When Cs$_{4}$HTeCl in I4mm, #107 is calculated with r²SCAN+rVV10 shifted to the HSE06 gap, the refractive index perpendicular to the c axis at 589 nm is 1.93 and the refractive index n in the crystallographic c direction at λ = 589 nm is 1.94. When Ca$_{3}$Hf$_{2}$ZrAs$_{6}$ in C2/m, #12 is calculated with DFT (r2SCAN), the minimum hafnium–arsenic bond distance d$_{min}$ is 2.73 Å, the minimum zirconium–arsenic bond distance d$_{min}$ is 2.75 Å and the minimum calcium–arsenic bond distance d$_{min}$ is 2.93 Å. We ran DFT (r2SCAN) on BaCoZnGa$_{2}$ in P4/mmm, #123 and found that its real part ε$_{1}$ of the complex permittivity for 633 nm light is 13 and its imaginary permittivity ε″ at 633 nm is 24. We ran r²SCAN+rVV10 on C$_{12}$H$_{17}$NO$_{4}$ in P-1, #2 and found that its EFG V$_{zz}$ (N) is -3.44 ×10²¹ V/m², its quadrupole asymmetry parameter for nitrogen is 0.82, its magnitude of C$_{Q}$(N) is 1.70 MHz and its highest pure quadrupole resonance frequency of nitrogen is 1.62 MHz. We ran DFT (r2SCAN) on Nb$_{5}$ZnSb$_{2}$ in I4/mcm, #140 and found that its abs. cross section per particle volume (small sphere in water, 400–700 nm) is 14 μm²/μm³ and its abs. cross section per particle volume (small sphere in water, 700–1350 nm) is 4.3 μm²/μm³. When BaNp$_{2}$F$_{8}$ in C2/m, #12 is calculated with r²SCAN+U, the minimum neptunium–fluorine bond distance d$_{min}$ is 2.37 Å and the minimum barium–fluorine bond distance d$_{min}$ is 2.69 Å. We ran DFT (r2SCAN) on fcc terbium trihydride and found that its absorptive part of the interband relative permittivity at 0.5 eV is 14, its absorptive part of the interband relative permittivity at 0.75 eV is 7.7, its absorptive part of the interband relative permittivity at 1 eV is 6.2, its absorptive part of the interband relative permittivity at 1.25 eV is 6.2, its absorptive part of the interband relative permittivity at 1.5 eV is 7.2 and its absorptive part of the interband relative permittivity at 2 eV is 14. We ran r²SCAN+U+rVV10 on GdCrCl$_{6}$ in C2, #5 and found that its number of 5d electrons per gadolinium atom in filled states is 1.6, its number of 4f electrons per gadolinium atom in filled states is 7.1, its Gd 4f-band center vs. VBM (occupied states) is -3.31 eV, its number of 3d electrons per chromium atom in filled states is 4.4, its Cr 3d-band center vs. VBM (occupied states) is -1.98 eV and its number of 3p electrons per chlorine atom in filled states is 5.4. We ran DFT (r2SCAN) on Fe$_{5}$Co in P-3m1, #164 and found that its real part ε$_{1}$ of the complex permittivity for 633 nm light is -2.7 and its imaginary permittivity ε″ at 633 nm is 21. When La$_{2}$TaRh$_{3}$Ge$_{4}$ in P-4m2, #115 is calculated with DFT (r2SCAN), the magnitude of C$_{Q}$(Ta) is 358 MHz and the highest pure quadrupole resonance frequency of tantalum is 76.7 MHz. When Ti$_{6}$NbSn in Amm2, #38 is calculated with DFT (r2SCAN), the calculated bandgap energy is 0.0 eV. When SrPt$_{3}$Ge$_{2}$ in P6/mmm, #191 is calculated with DFT (r2SCAN), the EFG V$_{zz}$ (Sr) is 1.25 ×10²¹ V/m², the quadrupole asymmetry parameter for strontium is 0.00, the magnitude of C$_{Q}$(Sr) is 9.24 MHz, the highest pure quadrupole resonance frequency of strontium is 1.54 MHz, the EFG V$_{zz}$ (Ge) is -7.80 ×10²¹ V/m² and the quadrupole asymmetry parameter for germanium is 0.00. When Mn$_{2}$Co$_{2}$GaGe in Pmc2$_{1}$, #26 is calculated with DFT (r2SCAN), the Ga local moment is -0.09 Bohr magnetons and the Ge local moment is -0.09 Bohr magnetons. We ran DFT (r2SCAN) on ZrTa$_{3}$Co$_{2}$ in Fmm2, #42 and found that its elastic stiffness C44 is 46.2 GPa, its elastic stiffness C55 is 51.9 GPa and its elastic stiffness C66 is 66.3 GPa. When Mg$_{4}$MnRh$_{5}$ in P4/mmm, #123 is calculated with DFT (r2SCAN), the minimum manganese–rhodium bond distance d$_{min}$ is 2.62 Å and the minimum magnesium–rhodium bond distance d$_{min}$ is 2.66 Å. When CaZn$_{2}$GaAl in Imm2, #44 is calculated with DFT (r2SCAN), the elastic stiffness C11 is 116 GPa, the elastic stiffness C12 is 24.4 GPa, the elastic stiffness C13 is 55.1 GPa, the elastic stiffness C22 is 114 GPa, the elastic stiffness C23 is 55.2 GPa and the elastic stiffness C33 is 108 GPa. We ran r²SCAN+rVV10 on BaLaCu$_{2}$Sb$_{2}$ in P-3m1, #164 and found that its magnitude of C$_{Q}$(La) is 2.22 MHz, its highest pure quadrupole resonance frequency of lanthanum is 0.475 MHz, its EFG V$_{zz}$ (Cu) is 5.26 ×10²¹ V/m², its quadrupole asymmetry parameter for copper is 0.00, its magnitude of C$_{Q}$(Cu) is 28.0 MHz and its highest pure quadrupole resonance frequency of copper is 14.0 MHz. We ran r²SCAN+rVV10 on K2YSbTe4 in P2/m and found that its minimum antimony–tellurium bond distance d$_{min}$ is 3.09 Å, its minimum yttrium–tellurium bond distance d$_{min}$ is 3.09 Å and its minimum potassium–tellurium bond distance d$_{min}$ is 3.49 Å. We ran DFT (r2SCAN) on SrAu$_{3}$Al$_{2}$ in Pnma, #62 and found that its plasma frequency ω$_{p}$ is 3.34 eV, its root mean square (RMS) electron velocity on the Fermi surface is 4.76 ×10⁵ m/s, its figure of merit ρ$_{0λ}$ is 22.8 ×10⁻¹⁶ Ω m², its plasma frequency along the direction where it is lowest is 3.11 eV, its largest principal plasma frequency is 3.55 eV and its resistivity–mean free path product along the best axis is 20.0 ×10⁻¹⁶ Ω m². We ran DFT (r2SCAN) on IrSbS in Pca21 and found that its elastic stiffness C11 is 317 GPa, its elastic stiffness C12 is 70.2 GPa, its elastic stiffness C13 is 69.5 GPa, its elastic stiffness C22 is 329 GPa, its elastic stiffness C23 is 70.1 GPa and its elastic stiffness C33 is 313 GPa. When Cs$_{6}$PbBr$_{8}$ in R-3, #148 is calculated with r²SCAN+rVV10, the minimum lead–bromine bond distance d$_{min}$ is 3.04 Å and the minimum cesium–bromine bond distance d$_{min}$ is 3.59 Å. When silver(II) hexafluoroantimonate in P-1, #2 is calculated with hybrid DFT (HSE06), the calculated direct band gap is 3.07 eV and the calculated SOC-corrected band gap is 3.03 eV. We ran DFT (r2SCAN) on CdZnS$_{2}$ in P-4m2, #115 and found that its conduction-band effective mass is 0.18 m_e. We ran DFT (r2SCAN) on La2Mg4CoCu in Amm2 and found that its minimum lanthanum–cobalt bond distance d$_{min}$ is 2.27 Å, its minimum magnesium–copper bond distance d$_{min}$ is 2.71 Å, its minimum magnesium–cobalt bond distance d$_{min}$ is 2.75 Å and its minimum lanthanum–copper bond distance d$_{min}$ is 2.88 Å.